La3RuBr3 in I4132, No. 214; r2SCAN+rVV10; average Bader charge of La: 1.44 e; average Bader charge of Ru: -2.01 e; average Bader charge of Br: -0.77 e
C17H18Br2N2O in C2/c; r2SCAN+rVV10; average Bader charge of C: 0.17 e; average Bader charge of H: 0.05 e; average Bader charge of O: -1.20 e; average Bader charge of N: -1.22 e; average Bader charge of Br: -0.06 e
NbCoRu in P63/mmc, No. 194; r²SCAN; average Bader charge of Nb: 1.26 e; average Bader charge of Co: -0.55 e; average Bader charge of Ru: -0.71 e
NaBrO2·3H2O in P-1, No. 2; r2SCAN+rVV10; average Bader charge of Na: 0.89 e; average Bader charge of H: 0.62 e; average Bader charge of Br: 1.12 e; average Bader charge of O: -1.15 e